| Crystal | Space group | Case | Method | Result |
|---|---|---|---|---|
| ZnNaRbS$_2$ | No. 15 | $\mathrm{Ag_{Zn}}$, 1 in 6 | HSE06 hybrid DFT | substitution energy 2.54 eV |
| L12 FeNi$_3$ | - | (311) facet, 4.2 Å film | r2SCAN meta-GGA | magnetic moment 1.35 μB/atom |
| Ca2AgIn | Fm-3m | (110) surface, 10.5 Å film | HSE06 hybrid DFT | work function 3.21 eV |
| lithium azide (LiN3) | C2/m | (010) surface, 8.2 Å film | r2SCAN+rVV10 | surface energy 0.37 J/m2 |